Simulation summary

| Crystal | Symmetry | System | Functional | Remark | Result |
|---|---|---|---|---|---|
| MgPt5Al2 | No. 139 | - | EAM (force field) | doubtful: it relaxed to a cell whose proportions differ from the given one's by over 8% | elastic constant C44 67.69 GPa; Poisson's ratio (Hill average) 0.383; longitudinal speed of sound in a polycrystal 4.458 km/s; transverse speed of sound in a polycrystal 1.944 km/s; elastic Debye temperature 263.1 K |
| ordered Cd0.5Zn0.5S | No. 156 | (0001) in-plane biaxial strain of -2% | Stillinger-Weber (force field) | - | energy relative to the unstrained cell 8.535 meV/atom; mean in-plane stress, positive in tension -3.040 GPa |
| LaBi2O4Cl | P4/mmm | +0.5% biaxial strain in the (001) plane | r2SCAN meta-GGA | - | strain normal to the (001) plane -0.344 % |
| D022 VAl3 | - | - | optPBE-vdW | - | volume 14.8 Å³ per atom |
| Ga6S2OSe6 | Imm2 | - | r2SCAN meta-GGA | - | energy of formation -0.83 eV per atom |
| Ba2CoAu | R3m | - | DFT (PBEsol) | doubtful | mean Fermi velocity 2.193 10⁵ m/s |
| In6MoO12 | No. 148 | - | evGW0@r²SCAN | - | computed smallest direct gap 3.646 eV |
| Co7Pd | P-6m2 | - | PBEsol+DMFT | - | largest lasting moment of a d shell in the paramagnet 0.892 μB; largest instantaneous moment of a d shell 1.654 μB; mass enhancement of the quasiparticles 2.351 |
| InGa3Al4P8 | No. 160 | - | r2SCAN meta-GGA | - | mean electron mass 0.36 electron masses |
| YbAsO4 | No. 141 | uniaxial strain ∥ [001]: +3%, transverse dimensions constant | HSE06 hybrid DFT | 4f levels left out | computed smallest direct gap 5.706 eV; energy relative to the unstrained cell 11.07 meV/atom; uniaxial stress, positive in tension 9.385 GPa |
| ordered Hg0.4Cd0.6Te | No. 160 | (11-20) in-plane biaxial strain of +1% | SOGGA | - | volume 34.3 Å³ per atom |
| C16H4F6P2Se2 | No. 2 | - | HSE12 | - | mean electron mass 3.62 electron masses |
| BaSrLaTaO6 | No. 8 | uniaxial strain ∥ [001]: -3% | DFT (PBEsol) | doubtful | hole mass (harmonic mean over directions) 3.532 m_e |
| C4N5O3 | No. 2 | P = 4.5 GPa | rVV10 | - | density of states within about 0.4 eV of the Fermi level 0.195 states/eV per atom |
| Sr3NiO4 | Pm-3m | on the lattice of Sr3PbO4 | AM05+U | - | net moment 0.25 μB per atom |
| Y3ScGeBiS2 | No. 6 | - | HSE03 | - | density of states within about 0.2 eV of the Fermi level 0.260 states/eV per atom |
| La3Hg3Bi4 | No. 220 | - | r2SCAN meta-GGA | - | density 10.02 g/cm³; mean distance to the nearest neighbour 3.115 Å; lattice constant a 10.71 Å; mean distance from the Hg site to its 8 nearest neighbours 3.162 Å |
| Ag7AuGa2Sb | No. 8 | - | r²SCAN+SOC | doubtful: it includes the strain energy of another functional's geometry | energy of formation 0.02 eV per atom |
| CaIn3 | Pm-3m | - | r2SCAN meta-GGA | doubtful | density of states within about 0.2 eV of the Fermi level 0.448 states/eV per atom; mean Fermi velocity 8.728 10⁵ m/s |
| Sr2Au6Ge | No. 225 | - | PET-MAD-S 1.6 (machine-learned potential) | - | volume 22.5 Å³ per atom |
| Ag2ZnBr4 | No. 39 | - | PET-MAD-S 1.6 (machine-learned potential) | - | energy of formation -0.77 eV per atom |
| Ca4Al2Ge2AsP | No. 6 | constrained to the Sr4Al2Ge2AsP lattice | mTASK | doubtful | extinction coefficient at 589 nm 0.709 |
| TiV2S6 | No. 162 | - | rev-vdW-DF2 | - | density of states within about 0.2 eV of the Fermi level 0.598 states/eV per atom; spin polarisation near the Fermi level 14.51 %; largest spin moment on one atom 0.513 μB |
| AgInAl5 | No. 123 | - | HISS+SOC | - | computed band gap 0.00 eV |